DFT results

crystal  symmetry  functional  ρλ along the c-axis [10⁻¹⁶ Ω m²]
NiAl  R-3m  DFT-PBE  7.361
hcp Li  P63/mmc  vdW-DF-C09  9.737
rutile RuO2  -  DFT-PBE  11.55
AlAg  P4/mmm  LAK  9.383
AgLi  R-3m  DFT-PBEsol  9.473